DFT results

Calculations on the cell's unreacted O-H bonds (1, held in place) around the step O-H* + MoO2Cl2 → O-MoO2Cl* + HCl on germanium (100)-(2×1) surface with one OH group and one hydrogen atom per dimer and the groups lined up on one side of the row (1.3 nm² cell) with PBEsol Born charges (remark: not checked against measurements; rough, from few k-points) yield a total IR intensity of their stretching modes before the reaction step (electric field normal to the surface) of 13 km/mol.
Calculations on the cell's unreacted O-H bonds (5, held in place) around the step O-H* + GaMe3 → O-GaMe2* + CH4 on hydroxylated α-cristobalite SiO2(101) (single silanols, 4.9 OH/nm²) (1.6 nm² cell) with PBEsol Born charges (remark: not checked against measurements; the product may have lower forms; rough, from few k-points) yield a combined infrared band strength of their stretches following the step, for polarisation normal to the surface of 29 km/mol.
With PBEsol Born charges, we obtain for the cell's unreacted Si-H bonds (7, held in place) around the step Si-H* + HfCl4 → Si-HfCl3* + HCl on Si(100)-(2×1), with one H on each dimer atom (1.2 nm² cell) (remark: not checked against measurements; the product may have lower forms; rough, from few k-points) a combined infrared band strength of their stretches following the step, for polarisation normal to the surface of 50 km/mol.
With PBEsol Born charges, we obtain for the cell's unreacted Ge-H bonds (3, held in place) around the step Si-H* + HfCl4 → Si-HfCl3* + HCl on Si0.5Ge0.5(100)-(2×1) with the single dangling bond of every dimer atom passivated by H (1.2 nm² cell) (remark: not checked against measurements; one random arrangement of the alloy; the product may have lower forms; rough, from few k-points) a combined infrared band strength of their stretches following the step, for polarisation normal to the surface of 40 km/mol.
Calculations on the cell's unreacted N-H bonds (11, held in place) around the step N-MoF5* + NH3 → N-MoF4(NH2)* + HF (earlier: MoF6 binds at N-H and loses F as HF; one surface proton had also moved) on (0001) face of beta-Si3N4 carrying 6.0 NH2 sites and 6.0 NH sites per nm² (1.5 nm² cell) with PBEsol Born charges (remark: not checked against measurements; the product may have lower forms; rough, from few k-points) yield a combined infrared band strength of their stretches following the step, for polarisation normal to the surface of 130 km/mol.